crystal & symmetry & system & functional & remark & result \\
\hline
cubic intermetallic NiAl & Pm-3m & randomly distributed N interstitials, c = 11.8/100 per lattice site & r2SCAN on PBEsol geometries & - & estimated relative weight of Ni states in the Fermi-level PDOS 88 %; estimated relative weight of Al states in the Fermi-level PDOS 6 %; estimated relative weight of N states in the Fermi-level PDOS 6 % \\
vacancy-compensated Mg-doped Pca2₁ HfO2, Mg on 3.12% of cation sites and vacancies on 1.56% of O sites & - & (001) growth plane, -3% biaxial strain, disorder represented by a single quasi-random Hf31MgO63 supercell & PBEsol & not checked against measurements & one third of the trace of the static dielectric tensor at fixed strain 20.3; ε_zz^S (static, z along the film normal) 22.0; average high-frequency dielectric constant ε_∞ 5.09; static relative permittivity ε_r along the long axis a at constant strain 17.8; static relative permittivity ε_r along the b axis at constant strain 21.0; ε_33^S (static, polar axis c) 22.0 \\
SiClOC(CH3)(CHC(CH3)(O))* → SiOC(CH3)(CHC(CH3)(O))* + Cl* on the Si-terminated (011) surface of MnP-type RhSi (b < a < c) & - & - & optB88-vdW//rev-vdW-DF2 & the same calculation in rev-vdW-DF2 missed its lab check & transition-state energy relative to the adsorbed reactant 0.46 eV \\
antipolar orthorhombic (Pbca) HfO2 with Al on 6.25% of the cation sites and Ta on 6.25% of the cation sites & - & stress-free, one quasi-random Hf28Al2Ta2O64 cell & HSE06 on r2SCAN+rVV10 geometries & not checked against measurements & theoretical bandgap (counting any defect levels) 5.34 eV \\